Q: What does DFT-r2SCAN give for a (103) slab of Ga2PrZn2 [I4/mmm]?
A: The work function Φ is 4.00 eV.

Task: estimate the DFT-r2SCAN result for the (210) surface of Cu6Zn2Ge [P-1].
Answer: work function Φ 4.78 eV